Simulation summary

With LAK on r2SCAN geometries, we obtain for an In atom (bonded to 5 O at 2.08 to 2.31 Å) in a-InGaZnO4 (non-defective cell, melt-quench realization 1) (remark: such values missed their lab check, which had only other elements; a learned potential made the glass) a quadrupole coupling C_Q of ¹¹⁵In of -259 MHz.
With transition-state theory on rev-vdW-DF2//r2SCAN+rVV10, we obtain for the reaction O-H* + AlEt3 → O-AlEt2* + C2H6 (AlEt3 = triethylaluminium) at a full inhibitor layer of (dimethylamino)trimethylsilane (bound by SiMe3(NMe2) + H* → SiC3H9* + C2H7N; 0.7 per nm²) on methylated a-SiO2 (SiOCH model) with 2.8 Si-CH3 and 1.4 OH per nm² (lateral cell area 1.45 nm², under 10 Pa of gas) (remark: not checked against measurements; one patch of a glass that a learned potential made; the slab may have a lower form; with estimated vibrations) a Arrhenius activation energy of the reaction from the adsorbed state (250 °C) of 1.22 eV, a log10 of the rate constant of the reaction from the adsorbed state in s⁻¹ (250 °C) of 1.3, a log10 of the reverse rate constant in s⁻¹ (250 °C) of -8.0, a Arrhenius activation energy of desorption of the gaseous product (250 °C) of 0.20 eV, a log10 of the rate constant of desorption of the gaseous product in s⁻¹ (250 °C) of 12.9 and a log10 of the reaction probability per collision (250 °C) of -12.3.